Calculated properties

r²SCAN+rVV10 predicts that Cu₂VSe₄ (copper vanadium selenide) in P-42m has an electrons per atom (filled shells, Cu 3d) of 9.6, a band centre from the Fermi level (filled shells, Cu 3d) of -2.55 eV, an electrons per atom (filled shells, V 3d) of 3.9, a band centre from the Fermi level (filled shells, V 3d) of -2.20 eV, an electrons per atom (filled shells, Se 4p) of 4.5 and a band centre from the Fermi level (filled shells, Se 4p) of -2.71 eV.
r²SCAN gives the Pd-Zn-Al compound Pd₃Zn₂Al₂ in R-3m an absorption of a small sphere in water (400 to 700 nm) of 32 μm²/μm³ and an absorption of a small sphere in water (700 to 1350 nm) of 3.4 μm²/μm³.